We ran r²SCAN on Ba2Pt4CuIn3 (P-4m2) and found that its Ba-5d N(EF) per eV per Ba atom is 0.45, its Pt-5d N(EF) per eV per Pt atom is 0.25, its Cu-3d N(EF) per eV per Cu atom is 0.11, its In-5s N(EF) per eV per In atom is 0.095 and its In-5p N(EF) per eV per In atom is 0.57.